Computed values

| Compound | Case | Theory | Result |
|---|---|---|---|
| [Fe(NH$_3$)$_3$(OH)(H$_2$O)$_2$]⁺ in aqueous solution | octahedral, quintet | B3LYP-D4/C-PCM with 12 explicit outer waters | d$_{av}$(Fe–N$_{ammine}$) 2.217 Å; ⟨r(Fe–O$_{OH}$)⟩ 2.057 Å; ⟨r(Fe–OH2)⟩ 2.316 Å; number of hydrogen bonds donated to outer-sphere water molecules 9; number of H-bonds accepted by the solute from the outer waters 4 |
| [Fe(NH$_3$)(H$_2$O)$_5$]²⁺(aq) | octahedral, quintet | B3LYP-D4/C-PCM with 12 explicit outer waters | d$_{av}$(Fe–N$_{ammine}$) 2.164 Å; ⟨r(Fe–OH2)⟩ 2.195 Å; number of hydrogen bonds donated to outer-sphere water molecules 10; number of H-bonds accepted by the solute from the outer waters 3 |